Calculated properties

Q: What does HSE06 give for a PbSnSe2(1 0 0) slab [Cmmm, no. 65] (slab thickness = 10.6 Å) (remark: doubtful)?
A: The work function is 4.25 eV.

Q: What does rev-vdW-DF2 give for a CaScTiPt2(1 0 0) slab [I-4m2, no. 119] (slab thickness = 6.6 Å)?
A: The work function is 3.61 eV.

Task: estimate the HSE06 result for a RuSn(1 1 0) slab [Pm-3m, no. 221] (slab thickness = 13.6 Å) (remark: doubtful: the k-mesh, or the interpolation on it, may be too coarse).
Answer: work function 4.78 eV

Q: What does HISS give for a LaScAgGa(1 1 0) slab [F-43m, no. 216] (slab thickness = 10.1 Å)?
A: The work function is 3.19 eV.

Task: estimate the PBEsol+SOC result for a VNi(0 0 1) slab [P4/nmm, no. 129] (slab thickness = 10.8 Å).
Answer: work function 3.86 eV

Q: What does BEEF-vdW give for a sheet of TaPtS2Se2 [Cm] (1 layer) (remark: doubtful)?
A: The work function is 5.09 eV.

Task: estimate the r2SCAN+SOC result for an IrGaGe2(1 1 0) slab [Cmcm, no. 63] (slab thickness = 10.7 Å).
Answer: work function 4.55 eV

Q: What does r2SCAN give for a Sc2BiO(1 0 0) slab [P4/nmm, no. 129] (slab thickness = 10.5 Å)?
A: The work function is 3.21 eV.

Task: estimate the rev-vdW-DF2 result for the (001) surface of La2IrRhB2N2 [P-4m2] (15.0 Å film).
Answer: work function 2.41 eV

Q: What does PBEsol give for the (10-10) surface of Co2Ni2Cu [P-3m1] (4.3 Å film)?
A: The work function is 4.57 eV.

Q: What does LDA give for a Ni3Sn-type UPt3(10-10) slab (slab thickness = 9.8 Å)?
A: The work function is 4.17 eV.

Task: estimate the r2SCAN+D3(BJ) result for a 2D form of TaMo3S4Se4 [Pm, no. 6] (layer count 1) (remark: doubtful).
Answer: work function 5.57 eV

Task: estimate the r2SCAN+D3(BJ)-ATM result for a N dopant on a Se site (N_Se) (site 4 of 5) in a sheet of Pt4S3Se5 (doped with 6.67% nitrogen) (remark: doubtful).
Answer: work function 5.36 eV

Q: What does HSE12 give for a (100) surface slab of CaRuP (thickness t ≈ 12 Å (ordered-cell indices), Mg substitution at the outermost Ca sites)?
A: The work function is 4.05 eV.

Q: What does PBEsol give for a SrZn2InGa(1 0 0) slab [I4mm, no. 107] (slab thickness = 4.4 Å)?
A: The work function is 3.51 eV.

Q: What does rVV10 give for a sheet of GaSnTe [R-3m] (2 layers)?
A: The work function is 4.63 eV.

Task: estimate the MS-B86bl result for an InSn2Se4(1 1 0) slab [I-42d, no. 122] (slab thickness = 7.0 Å).
Answer: work function 4.99 eV

Task: estimate the HSE06 result for a V2MoCr(1 1 0) slab [Fm-3m, no. 225] (slab thickness = 8.4 Å).
Answer: work function 4.73 eV

Task: estimate the HISS result for a Sr2PdAg(1 1 0) slab [Fm-3m, no. 225] (slab thickness = 7.9 Å).
Answer: work function 2.67 eV

Task: estimate the MS0 result for the (001) surface of Rb2CoF4 [I4/mmm] (20.5 Å film) (remark: doubtful).
Answer: work function 2.34 eV

Task: estimate the optPBE-vdW result for an YPd2Ga(0 0 1) slab [Pnma, no. 62] (slab thickness = 8.3 Å).
Answer: work function 3.92 eV

Task: estimate the SG4 result for a Ti8Ta6Al(0001) slab [R-3, no. 148] (slab thickness = 11.2 Å).
Answer: work function 3.40 eV

Task: estimate the LDA result for the (110) surface of Co5GaAl4 [P4/mmm] (8.0 Å film).
Answer: work function 5.05 eV

Q: What does PBEsol give for a Sc3FeIn3Ge2(10-10) slab [P-62m, no. 189] (slab thickness = 12.2 Å)?
A: The work function is 3.54 eV.